Computed values

[r²SCAN with HSE06 band edges] B20 RuSi, interstitial titanium (Tiᵢ) (remark: a lower state may be missing; a further charge may be stable; this method missed its lab check): q_min (lowest stable charge state) = 0.00 e
[r²SCAN with HSE06 band edges] ferroelectric LiNbO₃ (space group R3c), interstitial tantalum (Taᵢ) (remark: a lower state may be missing; a further charge may be stable): q_min (lowest stable charge state) = 2 e
[DD-RSH-CAM] rhombohedral YOF (space group R-3m), H on F's site (remark: the carriers may be the host's own; a charge may not be stable): q_min (lowest stable charge state) = -2 e
[DD-RSH-CAM] zinc-blende Ge₀.₅Si₀.₅, substitutional cadmium on the germanium site (Cd_Ge) (remark: a charge may not be stable): q_min (lowest stable charge state) = -2 e
[DD-RSH-CAM] alpha-Si3N4 (space group P31c), Pd on Si's site, on the 6c site with 4 N neighbours at a mean 1.74 Å: q_min (lowest stable charge state) = -4 e
[HSE] zinc-blende InAs (space group F-43m), B on As's site (remark: a further charge may be stable; a charge may not be stable; this method missed its lab check): q_min (lowest stable charge state) = -2 e
[DD-RSH-CAM] rock-salt MgO, substitutional beryllium on the magnesium site (Be_Mg): q_min (lowest stable charge state) = 0.00 e
[DD-RSH-CAM] zinc-blende SiC, substitutional germanium on the carbon site (Ge_C): q_min (lowest stable charge state) = 0.00 e
[HSE] ZnTe (space group F-43m), interstitial Mo (remark: a lower state may be missing; this method missed its lab check): q_min (lowest stable charge state) = 0.00 e
[r²SCAN with HSE06 band edges] HfO2 (space group Pca21), Cr on Hf's site (remark: a charge may not be stable; the carriers may be the host's own; a further charge may be stable; this method missed its lab check): q_min (lowest stable charge state) = -4 e
[HSE] Si-I, calcium on a lattice site (Ca_Si) (remark: a charge may not be stable): q_min (lowest stable charge state) = -2 e
[HSE] cristobalite-like GeSe2 (space group I-42d), vanadium (V, which isn't a vacancy) on Ge's site (remark: a charge may not be stable; a further charge may be stable; this method missed its lab check): q_min (lowest stable charge state) = -3 e
[HSE] ordered Ge₀.₂₅Si₀.₇₅ (space group P4̄m2), substitutional iodine on the germanium site (I_Ge), chemically ordered alloy (remark: this method missed its lab check): q_min (lowest stable charge state) = 0.00 e
[HSE] α-GaN, interstitial phosphorus (Pᵢ) (remark: a lower state may be missing; this method missed its lab check): q_min (lowest stable charge state) = -1 e
[DD-RSH-CAM] ordered PbZr₀.₅Ti₀.₅O₃ (space group R3m), interstitial phosphorus (Pᵢ) (remark: a lower state may be missing; the guest may have taken a host atom's site; this method missed its lab check): q_min (lowest stable charge state) = -3 e
[r²SCAN with HSE06 band edges] wurtzite InN, interstitial phosphorus (Pᵢ) (remark: a lower state may be missing; this method missed its lab check): q_min (lowest stable charge state) = 0.00 e
[r²SCAN with HSE06 band edges] Al₇BN₈ (space group Cm), substitutional tantalum on the boron site (Ta_B), chemically ordered alloy (remark: the carriers may be the host's own; a charge may not be stable): q_min (lowest stable charge state) = -1 e
[DD-RSH-CAM] rhombohedral LaAlO₃, substitutional ruthenium on the aluminum site (Ru_Al) (remark: a further charge may be stable): q_min (lowest stable charge state) = -1 e
[DD-RSH-CAM] 2H-MoS₂ (space group P6₃/mmc), interstitial boron (Bᵢ) (remark: a lower state may be missing; a further charge may be stable; this method missed its lab check): q_min (lowest stable charge state) = -1 e
[HSE] 2H-MoSe₂, substitutional zirconium on the molybdenum site (Zr_Mo): q_min (lowest stable charge state) = -2 e
[HSE] ordered Hf₀.₅Zr₀.₅O₂ (space group P1̄), interstitial iron (Feᵢ), chemically ordered alloy (remark: a lower state may be missing; this method missed its lab check): q_min (lowest stable charge state) = -1 e
[r²SCAN with HSE06 band edges] cubic Y₂O₃, interstitial fluorine (Fᵢ) (remark: a lower state may be missing; a further charge may be stable): q_min (lowest stable charge state) = -1 e
[r²SCAN with HSE06 band edges] B₄C (space group Cm), interstitial silicon (Siᵢ) (remark: a lower state may be missing; the guest may have taken a host atom's site): q_min (lowest stable charge state) = -2 e
[r²SCAN with HSE06 band edges] ferroelectric orthorhombic ZrO₂, substitutional platinum on the zirconium site (Pt_Zr): q_min (lowest stable charge state) = -4 e
[HSE] zinc-blende InSb (space group F-43m), Cu on In's site (remark: a further charge may be stable; a charge may not be stable; this method missed its lab check): q_min (lowest stable charge state) = -2 e
[DD-RSH-CAM] rhombohedral Sb₂Te₃, substitutional gallium on the antimony site (Ga_Sb) (remark: a further charge may be stable; a charge may not be stable; this method missed its lab check): q_min (lowest stable charge state) = -2 e
[DD-RSH-CAM] GeAsSe (space group Pnna), substitutional boron on the selenium site (B_Se) (remark: a charge may not be stable; a further charge may be stable): q_min (lowest stable charge state) = -3 e
[DD-RSH-CAM] 2H-MoTe2 (space group P63/mmc), Sb on Mo's site (remark: a charge may not be stable; this method missed its lab check): q_min (lowest stable charge state) = -2 e
[HSE] ordered Sc₀.₁₂₅Al₀.₈₇₅N (space group Cm), substitutional arsenic on the nitrogen site (As_N), ordered alloy, Wyckoff position 2a, coordinated by 4 Al at an average distance of 1.94 Å (remark: a further charge may be stable): q_min (lowest stable charge state) = 0.00 e
[HSE] YAG (Y3Al5O12) (space group Ia-3d), Mg on Y's site (remark: a further charge may be stable; not checked against measurements): q_min (lowest stable charge state) = -1 e
[r²SCAN with HSE06 band edges] B3 AlAs, interstitial chromium (Crᵢ) (remark: a lower state may be missing; a further charge may be stable): q_min (lowest stable charge state) = 0.00 e
[r²SCAN+rVV10 with HSE06 band edges] 2H-WSe₂, substitutional copper on the tungsten site (Cu_W) (remark: this method missed its lab check): q_min (lowest stable charge state) = -2 e